Calculated properties

Heusler Co2FeGe (1 1 0)
functional: RPBE
non-dissociative CO adsorption energy with the RPBE functional: -1.55 eV

B1 Hf4 N2 (10-17) (R-3m, No. 166)
functional: RPBE
non-dissociative CO adsorption energy with the RPBE functional: -2.14 eV

Mo4 Nb3 W2 (0001) (P-3m1, No. 164)
functional: RPBE
non-dissociative CO adsorption energy with the RPBE functional: -1.88 eV

Hf2ZnN (Cmcm), (010) surface
functional: RPBE
non-dissociative CO adsorption energy with the RPBE functional: -1.10 eV

ordered Hf0.5Ti1.5N (0 1 0) (Amm2, No. 38)
functional: RPBE
non-dissociative CO adsorption energy with the RPBE functional: -2.23 eV

Zr2V3Si4 (P21/c), (100) surface
functional: RPBE
non-dissociative CO adsorption energy with the RPBE functional: -1.51 eV